HfCl4 adsorbed on a full inhibitor layer of (dimethylamino)trimethylsilane (bound by SiMe3(NMe2) + H* → SiC3H9* + C2H7N; 2.5 per nm²), less one molecule per cell, on amorphous HfO₂ with 6.7 OH per 100 Å² of surface (in-plane cell area 1.19 nm²) was studied in HSE06-D3(BJ)//r2SCAN+rVV10 (remark: not checked against measurements; includes a rearrangement of the surface; one patch of a glass that a learned potential made), where its adsorption energy for molecular (undissociated) adsorption, negative if favorable equals -2.72 eV. monoclinic (P21/c) ZrO2 with Gd on 6.25% of the cation sites, Si on 3.12% of the cation sites and compensating vacancies on 1.56% of the O sites (stress-free, one quasi-random Zr29Gd2SiO63 cell) was studied in r2SCAN+rVV10 (remark: not checked against measurements), where its shortest lattice parameter of the pseudocubic cell equals 5.167 Å, its second-longest pseudocubic lattice parameter equals 5.201 Å and its longest pseudocubic lattice constant equals 5.363 Å. Within transition-state theory on r2SCAN+rVV10, tricarbonyl(cycloheptatriene)molybdenum adsorbed on a full inhibitor layer of (dimethylamino)trimethylsilane (bound by SiMe3(NMe2) → SiC5H14N* + ½ H2; 2.0 per nm²), less one molecule per cell, on bare Mo(110) (1.54 nm² cell) (remark: not checked against measurements; the adsorbed molecule has taken so much charge that it has all but reacted; with estimated vibrations) is found to have an Arrhenius activation energy Ea,des for desorption of the intact molecule, T = 250 °C of 5.91 eV, a log10 of the pre-exponential for desorption of the adsorbed molecule without reaction, in s⁻¹, at 250 °C of 21.3, a log10 of the molecular desorption rate constant in s⁻¹ at 150 °C of -49.0, a log10 of the molecular desorption rate constant in s⁻¹ at 250 °C of -35.6 and a log10 of the molecular desorption rate constant in s⁻¹ at 350 °C of -26.4. Within RPBE ΔSCF on r2SCAN+rVV10 geometries, a Cl atom (bonded to 3 Ru of the surface) of the adsorbed product of the step TiCl4 → TiCl3* + Cl* on pristine Ru(0001) (0.99 nm⁻² coverage) (remark: its lab check passed, but had no case like this; the product may have lower forms) is found to have a Cl 2p3/2 binding energy (referenced to the Fermi level, calibrated to one measured line) of 198.98 eV.